With one-shot HSE06 on r2SCAN+rVV10 orbitals and geometries, we obtain for a free-standing (011) film of 8 cation layers cut from polar orthorhombic (Pca21) HfO2 (polar axis c, 1×2 cell, with 1 × (OH⁻ added on the positive face and H⁺ added on the negative face) per 74 Å² cell) (remark: not checked against measurements; includes the effect of the field from its faces' net charge; the bare film is only metastable) an energy change from the bare film (per pair of charges put on the faces, taking up H2O, negative if favorable) of -3.432 eV.
With r2SCAN, we obtain for a Ca–H defect pair (Ca_Al–Hᵢ) in aluminum nitride (AlN) (spin magnetic moments of 1 and 0 μB in charge states +1 and 0, respectively) (remark: such values missed their lab check) an effective phonon energy (charge +1, along the +1/0 configuration coordinate) of 40 meV, a relaxation energy (charge 0, from the geometry of charge +1) of 0.70 eV, a Huang Rhys factor (charge 0, from the geometry of charge +1) of 12, an effective phonon energy (charge 0, along the +1/0 configuration coordinate) of 48 meV and an emission width at 0 K (electron capture at charge +1) of 0.53 eV.
Calculations on 2-atom Mn cluster on α-SiO₂(101) (cristobalite) with a surface F density of 4.9 nm⁻² (minimum-energy surface-parallel geometry) with r2SCAN+rVV10 yield a shortest Mn-Mn distance within the cluster of 2.58 Å, a shortest distance to a surface F atom of 2.02 Å, a net Bader charge on the cluster of 1.18 e, a net Hirshfeld spin moment on the cluster of 0.0 μB and an adhesion energy against the free cluster frozen in this shape (positive if bound) of 0.77 eV.
With r2SCAN, we obtain for Ta on Hf's site next to interstitial O in HfZrO4 [Pc] (polar orthorhombic phase, Hf and Zr in alternate (001) planes, charge +1, on the O site with 2 Zr at 2.04 to 2.16 Å and 1 Hf at 2.13 Å, atom: O with 1 O at 1.45 Å, 2 Zr at 2.10 to 2.14 Å and 1 Hf at 2.70 Å, part of the defect) a Bader charge of O (ground state) of -0.70 e.
Calculations on a free-standing (001) slab of antipolar orthorhombic (Pbca) ZrO₂ with 6 cation layers (hkl for a 10.1 × 5.3 × 5.1 Å cell, adsorbate-free, 2 Zr → Gd substitution + 1 O vacancy per 53 Å² cell, Gd in cation layer 2 (surface = 1)) with PBEsol on r2SCAN+rVV10 geometries (remark: not checked against measurements) yield a solution energy (taking up bixbyite Gd2O3 and giving off monoclinic ZrO2) of -0.413 eV per Gd and a change on doping in the vacuum-level step (face near the dopants minus far face) of 1.03 eV.
With r2SCAN+rVV10 on rescaled r2SCAN geometries, we obtain for S bound to the Si vacancy in tantalum silicide (TaSi₂) [P6₂22] (S coordinated by 5 Ta and 7 Si, vacancy formation energy included, S referenced to S₂ gas and removed Si to elemental Si) (remark: not checked against measurements) a solution energy (without zero-point energy) of 0.21 eV and a solution energy (with zero-point energy from r2SCAN) of 0.24 eV.
With LDA, we obtain for 6L WS₂ with AbA-BcB-CaC-AbA-BcB-AbA stacking (atomic planes listed from the bottom, A/B/C for anions and a/b/c for cations) (remark: not checked against measurements) a spacing between the facing atomic planes of layers 1 and 2 (from the bottom) of 2.934 Å, a spacing between the facing atomic planes of layers 2 and 3 (from the bottom) of 2.940 Å, a spacing between the facing atomic planes of layers 3 and 4 (from the bottom) of 2.942 Å, a spacing between the facing atomic planes of layers 4 and 5 (from the bottom) of 2.940 Å and a spacing between the facing atomic planes of layers 5 and 6 (from the bottom) of 2.934 Å.
With ωB97M-V/SMD//B3LYP-D4, we obtain for the breaking of the Si-N bond by HF₂⁻(aq) in SiN_x modeled as the cluster Si(OH)₃-NH₂ (etchant at 1 mol/L, no additional explicit waters, associative path) (remark: this method missed its lab check; with so few waters the separated reactants lie too high, so the etchant seems too reactive) a Gibbs energy of the product complex relative to the separated reactants (25 °C) of -35.3 kJ/mol.